Computed values

According to DFT-PBEsol, a V_Pb⁰ center (next to 3 S and 3 Te) in rhombohedral Pb₈S₃SeTe₄ (space group #166) (32-atom cell) has a calculated max. energy gap near E_F of 0.457 eV and a calculated E_LUMO − E_HOMO of 0.000 eV.